Computed values

| Formula | Space group | System | Theory | V_Cu formation energy (RPA-corrected) [eV] |
|---|---|---|---|---|
| cubic Ag1 Cu3 Sc4 | Im-3m, cubic | neutral copper vacancy (V<sub>Cu</sub>) | r2SCAN with the RPA's correction | 1.40 |